{"formula": "F-Si(100) surface (2×1, 1 F on each dimer atom)", "case": "etch step (*Si)2(*SiF)SiF + H2O(g) + H2O(g) → (*Si)2(*SiF)Si(OH) + HF(g) + H2O(g) (H2O replacing F, with a second H2O as the proton's relay), 1.18 nm² cell", "xc": "HSE06-D3(BJ)//r2SCAN+rVV10 with a ωB97M-V cluster correction", "remark": "r2SCAN+rVV10 missed its lab check on barriers; the saddle covers only part of the step", "activation barrier relative to the adsorbed reactants [eV]": 0.49, "transition state energy ETS referenced to the free reactants [eV]": -0.57, "energy barrier for the back reaction from the adsorbed product complex [eV]": 0.20, "effective barrier (largest energy rise from an earlier to a later state along the pathway, including desorption) [eV]": 1.34}
{"formula": "bare TiN(100)", "case": "reaction aniline → NHPh* + H* (by N-H scission, with the H going to the surface's N), 1.16 nm² cell", "xc": "r2SCAN+rVV10", "remark": "this method missed its lab check on barriers", "activation energy from the adsorbed state [eV]": 0.86, "ΔETS (vs. separated reactants) [eV]": -0.49}
{"formula": "β-Si3N4(0001) surface with 6.0 NH2 and 6.0 NH groups per nm²", "case": "etch step (*N)2(*NH)SiF + H2O(g) + H2O(g) → (*N)2SiF(OH)···*NH2 + H2O(g) (H2O adding across the Si-N back bond (to *NH), with a second H2O as the proton's relay), 1.50 nm² cell", "xc": "ωB97M-V//r2SCAN+rVV10 with a CCSD(T) cluster correction", "remark": "r2SCAN+rVV10 missed its lab check on barriers; a lower path may exist", "activation barrier relative to the adsorbed state [eV]": 1.86, "apparent activation barrier relative to the separated reactants [eV]": 0.98, "energy barrier of the back reaction from the adsorbed products [eV]": 0.66}
{"formula": "H-covered Si0.5Ge0.5(001)-2×1, strained to the lattice of Si (−2.0%)", "case": "reaction SiH4(g) + H* → SiH3* + H2(g) (exchange with a surface group; the molecule's Si atom gives one of its own H atoms to the leaving group, and takes the surface's) at a surface Si atom, 2.36 nm² cell", "xc": "ωB97M-V//r2SCAN+rVV10", "remark": "not checked against measurements; one random arrangement of the alloy", "activation barrier relative to the adsorbed state [eV]": 2.55, "relative energy of the transition state (zero = separated reactants) [eV]": 2.28, "reverse barrier height with respect to the products in their adsorbed state [eV]": 2.43, "overall reaction barrier, maximum energy rise from any state to a subsequent state, including product desorption [eV]": 2.55}
{"formula": "a-SiO2 with an OH site density of 4.1 sites/nm²", "case": "reaction C4H11O2Si* + H* → C4H10 + H2O2Si* at a full inhibitor layer of butyltrihydroxysilane (bound by Si(nBu)(OH)3 + H* → SiC4H11O2* + H2O; 2.8 per nm²), 1.45 nm² cell", "xc": "rev-vdW-DF2//r2SCAN+rVV10", "remark": "r2SCAN+rVV10 missed its lab check on layers' densities and losses; a higher saddle may lie on the way; one patch of a glass that a learned potential made; the slab has a lower form", "activation energy Ea [eV]": 2.58}
{"formula": "AlN(10-10) with adsorbed NH2 (one per top Al) and H (one per top N)", "case": "reaction N-H* + Hf(NMe2)4 → N-Hf(NMe2)3* + HNMe2 (first ligand exchange), 0.93 nm² cell", "xc": "rev-vdW-DF2//r2SCAN+rVV10", "remark": "r2SCAN+rVV10 missed its lab check on barriers; a higher saddle may lie on the way; crowded by its periodic images", "activation barrier relative to the adsorbed state [eV]": 0.79, "relative energy of the transition state (zero = separated reactants) [eV]": -0.03, "reverse barrier height with respect to the products in their adsorbed state [eV]": 0.81, "overall reaction barrier, maximum energy rise from any state to a subsequent state, including product desorption [eV]": 0.79}
{"formula": "amorphous Al2O3 with 7.2 OH per nm²", "case": "reaction O-H* + SiMe3(OMe) → O-SiMe3* + MeOH (SiMe3(OMe) = methoxytrimethylsilane), 1.11 nm² cell", "xc": "optB88-vdW//r2SCAN+rVV10", "remark": "r2SCAN+rVV10 missed its lab check on barriers; crowded by its periodic images; one patch of a glass that a learned potential made; the slab has a lower form", "activation energy from the adsorbed state [eV]": 1.34, "ΔETS (vs. separated reactants) [eV]": 0.08}
{"formula": "borophosphosilicate glass with a 3:2:14 molar ratio of boron to phosphorus to silicon (model composition Si28B6P4O75)", "case": "reaction Si-O + H2O → Si-OH + H-O of one molecule with one Si-O bond, mean over 3 typical bonds", "xc": "PBE0-D3(BJ) on r2SCAN+rVV10 geometries", "remark": "barely checked against measurements; the glass is a bond-switching model; probably about 0.2 eV too low, to judge by coupled cluster on molecules; at some sites a higher saddle may lie on the way; at some sites it includes the molecule's move from another atom, where it may react more easily", "transition-state energy above the molecule's lowest state beside the bond [eV]": 1.85}
{"formula": "4H-SiC(0001), with one H on each top Si atom", "case": "reaction Si-H* + MoOCl4 → Si-Cl* + MoHOCl3, 0.98 nm² cell", "xc": "rev-vdW-DF2//r2SCAN+rVV10", "remark": "r2SCAN+rVV10 missed its lab check on barriers; an electron probably moves on adsorption; on the hexagonally stacked one of this polytype's two terraces", "activation energy from the adsorbed state [eV]": 1.81}
{"formula": "Nb(110) with 3.3 Cl per nm² on its terrace", "case": "etch step *NbCl + *Cl → NbCl2(g) (the Nb is an adatom, and takes Cl from the terrace), 1.23 nm² cell", "xc": "RPBE//r2SCAN+rVV10", "remark": "not checked against measurements; its electronic state is in doubt; the saddle may be that of another motion", "activation energy barrier [eV]": 0.38, "energy barrier of the back reaction from the adsorbed products [eV]": 0.14}
{"formula": "Cu(110) surface, no adsorbates or surface termination groups", "case": "reaction MoO2Cl2 → MoO2Cl* + Cl* (dissociative adsorption), 1.08 nm² cell", "xc": "r2SCAN+rVV10", "remark": "this method missed its lab check on barriers; no saddle was found", "activation barrier from the start of the path [eV]": 0.00}
{"formula": "Mo(110) with its terrace covered by 3.6 F per nm²", "case": "etch step *MoO + *F → MoOF(g) (the Mo is an adatom, and takes F from the terrace), 1.12 nm² cell", "xc": "r2SCAN+rVV10", "remark": "not checked against measurements", "activation energy barrier [eV]": 0.40, "energy barrier of the back reaction from the adsorbed products [eV]": 0.61}
{"formula": "Ge(111), with one H on each top Ge atom", "case": "etch step (*Ge)3GeH + HF(g) → (*Ge)2GeHF + *GeH (HF breaking the Ge-Ge back bond), 1.25 nm² cell", "xc": "r2SCAN+rVV10", "remark": "this method missed its lab check on barriers", "activation barrier relative to the adsorbed reactants [eV]": 1.92, "transition state energy ETS referenced to the free reactants [eV]": 1.76, "ΔE‡_rev [eV]": 1.18}
{"formula": "ZrO2 in the amorphous state", "case": "reaction Zr-O + NH3 → Zr-NH2 + H-O of one molecule with one Zr-O bond, at one 2.05 Å bond picked as typical, with the attacked Zr bonded to 7 O, and the leaving O to 3 Zr at angles of 98° and 140° to the bond", "xc": "r2SCAN on r2SCAN+rVV10 geometries", "remark": "barely checked against measurements; a learned potential made the glass; other bonds change too; probably about 0.2 eV too low, to judge by coupled cluster on molecules; the search is unsure in glasses with a metal; includes the molecule's move from another atom, where it may react more easily; the attacked bond doesn't fully break", "transition-state energy above the molecule's lowest state beside the bond [eV]": 1.21}
{"formula": "bare Ru(0001)", "case": "reaction HfI4 → HfI3* + I*, 1.01 nm² cell", "xc": "rev-vdW-DF2//r2SCAN+rVV10", "remark": "r2SCAN+rVV10 missed its lab check on barriers; other bonds change too", "activation energy from the adsorbed state [eV]": 0.08, "ΔETS (vs. separated reactants) [eV]": -4.93}
{"formula": "bare (0001) face of cobalt", "case": "reaction Mo(MeCp)(CO)2(NO) → O* + C8H7MoNO2* (Mo(MeCp)(CO)2(NO) = dicarbonyl(methylcyclopentadienyl)(nitrosyl)molybdenum), 0.84 nm² cell", "xc": "optB88-vdW//r2SCAN+rVV10", "remark": "r2SCAN+rVV10 missed its lab check on barriers; other bonds change too", "activation energy from the adsorbed state [eV]": 0.60, "ΔETS (vs. separated reactants) [eV]": -2.37}
{"formula": "amorphous HfO2 with 6.7×10¹⁴ F atoms/cm²", "case": "ligand transfer F* + SiHCl(CH3)2 → Cl* + SiHF(CH3)2, which hands Cl to a top Hf atom (originally bonded to 5 F and 1 O), 1.19 nm² cell", "xc": "ωB97M-V//r2SCAN+rVV10", "remark": "r2SCAN+rVV10 missed its lab check on barriers; a higher saddle may lie on the way; one patch of a glass that a learned potential made; the barrier may be largely the molecule's release from another site; the surface is metastable, as it has a lower form", "activation barrier relative to the adsorbed state [eV]": 1.07, "apparent activation barrier relative to the separated reactants [eV]": -0.01, "energy barrier of the back reaction from the adsorbed products [eV]": 0.81, "overall activation energy with desorption included, taken as the largest climb from any state to a later one [eV]": 1.07}